Calculated properties

- a-Al2O3 functionalized with OH at 7.2 groups/nm², surface Al atom (bonded to 4 O, and to F of the adsorbate; 1.5 Å below the adsorbate-free surface's top heavy atom) beside reacted SF4 (split into F2OS (with O from the slab, with no bond to the surface), HF (with H from the slab, with no bond to the surface) and F (on Al)), at a coverage of 0.90/nm²: r2SCAN+rVV10 (remark: one small patch, and a learned potential made the glass; the surface is metastable, as it has a lower form; other products may be lower) shortest Al–O bond length 1.76 Å, length of the longest aluminum–oxygen bond 2.17 Å, r(Al_surf–F_ads) 1.68 Å